Computed values

compound	symmetry	system	functional	remark	γ_surf [J m-2]
manganese aluminum silicide (MnAl₆Si₂)	P6̄2m, no. 189	(101̄0) slab, 11.8 Å film	SevenNet-0 (machine-learned potential)	-	0.55
YHfNi₂Al₄ intermetallic	Amm2, no. 38	(010) slab, 6.1 Å film	AM05	doubtful: it includes the strain energy of another functional's geometry	2.08
ZrTa₅Mo₆ intermetallic	Immm, no. 71	(001) slab, 6.8 Å film	GGA-PBEsol	-	3.05
BaSiF6	Fm-3m	(110) surface, 15.1 Å film	r2SCAN+D4	-	0.56
B₂GeNb₄Sn	P6̄m2, no. 187	(112̄0) slab, 8.2 Å film	r²SCAN	-	2.45
Ruddlesden-Popper Sr2TiO4	I4/mmm	(001) surface, 6.3 Å film	SevenNet-l3i5 (machine-learned potential)	-	0.68
indium gallium aluminum telluride (In₂GaAlTe₄)	I4̄2m, no. 121	(100) slab, 8.3 Å film	HISS	doubtful: it includes the strain energy of another functional's geometry	0.14
Mg₂NbIr intermetallic	F4̄3m, no. 216	(110) slab, 4.5 Å film	N12	doubtful: it includes the strain energy of another functional's geometry	1.72
Rb3AuI2	I4/mmm	(100) surface, 7.6 Å film	SOGGA	doubtful: it includes the strain energy of another functional's geometry	0.18
indium gallium phosphide (In₂Ga₃P₅)	I4̄m2, no. 119	(100) slab, 4.0 Å film	optB88-vdW	doubtful: it includes the strain energy of another functional's geometry	0.69
Ta10W	C2/m	(100) surface, 5.8 Å film	EAM (force field)	-	2.48
rubidium chromium iodide (RbCrI₃)	C2/m, no. 12	(100) slab, 6.8 Å film	r²SCAN	doubtful: the cell's symmetry or starting geometry may have kept it from a lower structure	0.10
HfAuIn intermetallic	P6̄m2, no. 187	(112̄0) slab, 7.0 Å film	HSE	doubtful: it includes the strain energy of another functional's geometry	1.36
Ni6SnTe2	I4mm	(100) surface, 7.5 Å film	mBEEF	doubtful: it includes the strain energy of another functional's geometry	1.13
barium zirconium phosphide (BaZrP₂)	R3̄m, no. 166	(112̄0) slab, 5.9 Å film	r2SCAN+SOC	doubtful: it includes the strain energy of another functional's geometry	1.00
Co₅CuAl₆ intermetallic	Cmmm, no. 65	(010) slab, 18.2 Å film	GGA-PBEsol	-	2.11